Calculations on CoH(PF3)2(a) → Co(PF3)2(a) + H(a) on CoSi2(110)-Co/Si with rev-vdW-DF2 (remark: this method missed its lab check) yield an activation barrier from the adsorbed reactant of 0.35 eV.

With rev-vdW-DF2, we obtain for CHCHCHCHC* dissociating to CHCHC* + C2H2* on Si/Ti-terminated C54 TiSi2(131) in the a < b < c axis convention (remark: this method missed its lab check; the barrier may be too low, as DFT didn't follow the whole path) an activation barrier from the adsorbed reactant of 1.23 eV.

With rev-vdW-DF2, we obtain for the reaction Ti(N(CH3)2)2Cl2* → Ti(CH3NCH2)(N(CH3)2)Cl2* + H* on Al-terminated Al3Ti(110) precovered with 2.9 N(CH3)2 per nm² (lateral cell area: 1.4 nm²) (remark: this method missed its lab check on clean surfaces' barriers; the layer rearranges into a higher form than its reference, and a lower one may exist; the program warned about an electronic state) an activation barrier from the adsorbed reactant of 1.37 eV.

Calculations on dissociation of adsorbed H2 into 2 adsorbed H on Ru(0001) precovered with 2.5 MeCp per nm² (lateral cell area: 1.59 nm²) with rev-vdW-DF2 (remark: this method missed its lab check on clean surfaces' barriers; an adsorbed state may be short-lived) yield an activation barrier from the adsorbed reactant of 0.00 eV.

Calculations on the elementary step CHCHCCH(O)CH2CHCC* + * → CHCHCCHO* + CH2CHCC* on Rh(100) with optB88-vdW//rev-vdW-DF2 (remark: the same calculation in rev-vdW-DF2 missed its lab check) yield an activation barrier from the adsorbed reactant of 0.61 eV.

With r2SCAN+rVV10//rev-vdW-DF2, we obtain for the reaction SiCl3OC(CH3)(CHC(CH3)(O))* → acac* + SiCl3* on Ni/Si-terminated NiSi(010) (axes b < a < c) (acac: acetylacetonate) (remark: the same calculation in rev-vdW-DF2 missed its lab check; a lower, chelated state may have been missed; the path may rise further; only an estimate, as no saddle converged) an activation barrier from the adsorbed reactant of 0.48 eV.

Calculations on CH3CH2OH* → CH2CH2OH* + H* on Mo(110) already carrying 5.3 × 10¹⁴ I adatoms/cm² (lateral cell area: 1.12 nm²) with r2SCAN+rVV10//rev-vdW-DF2 (remark: the same calculation in rev-vdW-DF2 missed its lab check on clean surfaces' barriers; the layer rearranges into a higher form than its reference, and a lower one may exist; the barrier may be too high, as the path starts above the reactants' lowest state) yield an activation barrier from the adsorbed reactant of 1.21 eV.

Calculations on CH3C(C)CH2(a) → CH3C(C)CH(a) + H(a) on RuAl(110)-Al/Ru with RPBE//rev-vdW-DF2 yield an activation barrier from the adsorbed reactant of 0.68 eV.

Calculations on dissociation of surface-bound cyclo[C(CHCH3)CHCHCHCH] into cyclo[C(CHCH2)CHCHCHCH]* and H* on Ni2Al3(10-11) terminated by Al with optB88-vdW//rev-vdW-DF2 (remark: the same calculation in rev-vdW-DF2 missed its lab check) yield an activation barrier from the adsorbed reactant of 1.23 eV and an energy of the transition state relative to the gas-phase reactant of -1.64 eV.

With rev-vdW-DF2, we obtain for cleavage of C2H5* into CH3CH* + H* on a D0₂₃ ZrAl3(110) slab terminated by Al (remark: this method missed its lab check) an activation barrier from the adsorbed reactant of 1.24 eV.

With optB88-vdW//rev-vdW-DF2, we obtain for the reaction SiH4* → SiH3* + H* on Si-terminated Mo3Si(110) precovered with 8.9 Si per nm² (1.35 nm² cell) (remark: the same calculation in rev-vdW-DF2 missed its lab check on clean surfaces' barriers) an activation barrier from the adsorbed reactant of 0.60 eV, a reverse activation barrier from the separately adsorbed products of 1.41 eV and an energy of the transition state relative to the gas-phase reactant of 0.26 eV.

Calculations on the reaction SiH2Cl2* → SiH2Cl* + Cl* on Si-terminated tetragonal WSi2(112) precovered with 8.0 Cl per nm² (1.24 nm² cell) with optB88-vdW//rev-vdW-DF2 (remark: the same calculation in rev-vdW-DF2 missed its lab check on clean surfaces' barriers; the surface itself rearranges; the layer rearranges into a lower form than its reference; the layer has a lower arrangement that the search missed; the barrier may be too high, as the path starts above the reactants' lowest state; counts from the reactant's rearranged layer; the top may be too high, as its layer is in a higher form than the reactant's; may include a further rebuilding of the surface) yield an activation barrier from the adsorbed reactant of 2.25 eV.